DFT-HSE06 gives an Al-for-Ge substitution (Al_Ge) (next to 4 Cu and 4 V) in ZrVCu₂Ge₄ [P4mm] (1 in 16) a density of states within about 0.4 eV of the Fermi energy of 0.235 states/eV per atom.